DFT results

According to DFT (r2SCAN), an In atom (with a share of the trapped electrons; neighbours O at 2.09, 2.17, 2.31, 2.42 and 2.45 Å; nearest metal In at 3.03 Å; 1.65 Å from the defect) at an O vacancy (charge 0; the missing O was bonded to 2 In and 1 Ga; nearest metals In at 1.5 Å, In at 1.6 Å, Ga at 2.9 Å, Ga at 3.1 Å and In at 3.4 Å) in amorphous mixed oxide of indium, gallium and zinc in the atomic proportions 3:1:2 (remark: a learned potential made the glass; it may ionize in a larger cell; includes a lasting rearrangement of the glass) has a s-electron gain inside the atomic sphere vs. the same atom with no defect of 0.07.

At the DFT (r2SCAN) level, an In atom (with a share of the trapped electrons; neighbours O at 2.13, 2.15, 2.18 and 2.59 Å; nearest metal In at 2.91 Å; 4.44 Å from the defect) at interstitial H (charge -1; as a hydroxyl; nearest metals Ga at 2.4 Å, In at 2.4 Å, Zn at 2.6 Å, In at 2.8 Å and In at 3.1 Å) in amorphous mixed oxide of indium, gallium and zinc in the atomic proportions 10:1:1 (remark: a learned potential made the glass; metals trap two of the electrons, and in HSE06 such forms are almost never as stable as charge +1; includes a lasting rearrangement of the glass) shows a s-electron gain inside the atomic sphere vs. the same atom with no defect of 0.13.

According to DFT (r2SCAN), a Zn atom (with a share of the trapped electrons; neighbours O at 1.98, 2.01 and 2.01 Å; nearest metal Zn at 2.45 Å; 2.57 Å from the defect) at interstitial H (charge -1; as a hydroxyl; nearest metals Zn at 2.3 Å, Zn at 2.5 Å, Zn at 2.6 Å, In at 2.7 Å and Zn at 3.0 Å) in non-crystalline In-Zn oxide of metal composition In:Zn = 1:3 (remark: a learned potential made the glass; it may ionize in a larger cell; metals trap two of the electrons, and in HSE06 such forms are almost never as stable as charge +1) has a s-electron gain inside the atomic sphere vs. the same atom with no defect of 0.10.

At the DFT (r2SCAN) level, a Ga atom (with a share of the trapped electrons; neighbours O at 1.92, 1.95 and 2.05 Å; nearest metal In at 2.72 Å; 3.22 Å from the defect) at interstitial H (charge -1; as a hydroxyl; nearest metals Zn at 2.6 Å, In at 2.7 Å, In at 2.8 Å, In at 3.0 Å and Ga at 3.2 Å) in amorphous mixed oxide of indium, gallium and zinc in the atomic proportions 2:2:1 (remark: a learned potential made the glass; metals trap two of the electrons, and in HSE06 such forms are almost never as stable as charge +1; includes a lasting rearrangement of the glass) shows a s-electron gain inside the atomic sphere vs. the same atom with no defect of 0.20.